orthorhombic Al2W2SO7 (Imm2) / PBEsol / maximum zone-centre phonon frequency ω_max of the modelled cell: 805.8 1/cm
hexagonal InZr2N (P63/mmc) / MACE-MPA-0 (machine-learned potential) / enthalpy of formation: -1.09 eV per atom